Calculated properties

| Formula | Case | Method | Remark | Result |
|---|---|---|---|---|
| the transition state of the gas-phase ligand exchange MoCp(CO)2(NO) + Al(CH3)3 → Mo(CH3)(CO)2(NO) + Al(CH3)2Cp | singlet path | ωB97X-V | - | Al-C distance (forming bond) 2.05 Å; Al-C Mayer bond order (forming bond) 0.77 |
| bare, unpassivated (10-10) AlN | W atom (bonded to 6 C) of intact adsorbed W(CO)6, 1.08 nm⁻² coverage | r2SCAN ΔSCF on r2SCAN+rVV10 geometries | its lab check passed, but had no case like this; its calibration, in a metal, may not carry over; at best metastable, as a reacted form is lower; a bond of the surface opens; less sure for a transition metal in a compound | core-level W 4f7/2 binding energy (from the vacuum level of the adsorbate-free surface, calibrated to one measured line) 35.56 eV |
| amorphous-phase In2O3 | O atom (bonded to 3 In; 3.79 Å from the defect) at an O vacancy holding one H (charge -1; as H on metal; the missing O was bonded to 3 In; nearest metals In at 1.7 Å, In at 1.9 Å, In at 2.2 Å, In at 3.3 Å and In at 3.7 Å) | r²SCAN | not checked against measurements; a learned potential made the glass; the structure isn't a minimum in HSE06; it may ionize in a larger cell; metals trap two of the electrons, and in HSE06 such forms are almost never as stable as charge +1; without the cell's charged background, about 0.2 eV higher per unit of positive charge; with the core hole its sign may differ | initial-state O 1s binding-energy shift (relative to its element's mean in the defect-free film) -0.29 eV; initial-state O 1s binding-energy shift (relative to the same atom without the defect) -0.31 eV |
| interstitial O near the interface of amorphous HfO2 on amorphous InGaZnO4 | 1.1 Å into the amorphous HfO2 from interface 2, bonded to 1 Hf + 1 O + 1 Zn at charge +2, bonded to 3 Hf at charge -2 | HSE | one site in one model; this method missed its lab check | effective correlation energy U (charge -1) -1.05 eV |
| the aqueous cleavage of the Si-Ge bond of SiH2(GeH3)-GeH3 (a cluster model of SiGe) by HF2⁻ | 6 further explicit waters, etchant at 1 mol/L, associative path | r2SCAN-D4/SMD//B3LYP-D4 | this method missed its lab check; no saddle was found, so a constrained structure stands in for it | Gibbs energy of the second transition state relative to the separated reactants (Si-Ge breaks, 25 °C) 87.6 kJ/mol; Gibbs energy of the third transition state relative to the separated reactants (Si-F forms and H transfer, 25 °C) 90.2 kJ/mol |
| EBCHDRu/O3 thermal ALD process for Ru on Ru(10-15) | doses: 10 Pa for 2 s then 100 Pa for 10 s, with 5 s purges, PhEt: ethylbenzene, chd: 1,3-cyclohexadiene | a mean-field microkinetic model on r2SCAN+rVV10//rev-vdW-DF2 (worse than guessing on published processes) | this model missed its lab check; every site acts as a step edge in the model; the precursor already loosens a ligand as it lands; the model has no sink for the precursor's carbon, so any that stays limits growth; saturation is unsure, as dense layers rebuild the surface; unlimited, CVD-like growth from an endless supply of gas | net Ru growth per cycle (400 °C) 87 atoms/nm² |
| gas-phase proton-transfer reaction WHF5 + H2 → WH2F4 + HF | - | PW6B95-D3(BJ)//ωB97X-D3(BJ) | the same calculation in ωB97M-V missed its lab check on activation energies | activation enthalpy at 298 K (from separated reactants, singlet path) 107.9 kJ/mol |
| the aqueous cleavage of the Ge-Ge bond of Ge(GeH3)2(OH)-GeH3 (a cluster model of germanium) by NH2O⁻ | 3 further explicit waters, etchant at 1 mol/L, associative path | LC-ωPBE-D3(BJ)/SMD//B3LYP-D4 | this method missed its lab check | Gibbs energy of the reactant complex relative to the separated reactants (25 °C) 2.7 kJ/mol; Gibbs energy of the first transition state relative to the separated reactants (Ge-O forms and H transfer, 25 °C) 25.0 kJ/mol; Gibbs energy of the first intermediate relative to the separated reactants (adduct, 25 °C) 19.2 kJ/mol; Gibbs energy of the second intermediate relative to the separated reactants (with the bond broken and a new group on the center, 25 °C) 67.4 kJ/mol; Gibbs energy of the third transition state relative to the separated reactants (H transfer, 25 °C) 89.6 kJ/mol; Gibbs energy of the product complex relative to the separated reactants (25 °C) 11.3 kJ/mol |